First-principles data

ScAlN2 (space group R3m), +1.5% biaxial strain in the (10-10) plane, other dimensions held by PBEsol (remark: doubtful) → CBM effective mass 1.82 m0
Mg5ZnSSe5 (space group Pm) by PBEsol → CBM effective mass 0.19 m0
tetragonal LiLaHfZrO6 (space group #82) by PBE (remark: doubtful) → CBM effective mass 1.10 m0
ScInAlN3 (space group P3m1), +5.4% shear strain between [1-100] and [0001] by AM05 → CBM effective mass 0.46 m0
W4S7Se (space group P3m1), +3.6% shear strain between [1-100] and [0001] by GFN1-xTB (tight binding) → CBM effective mass 0.60 m0
SnSi2N4 (space group Imma) by r2SCAN → CBM effective mass 0.37 m0
brookite TiO2 by LAK → CBM effective mass 1.60 m0 [experiment: TiO2 (anatase, I41/amd): electron mass 1 m_e (single crystal)]
monoclinic AlNbO4 by PBEsol (remark: doubtful) → CBM effective mass 1.30 m0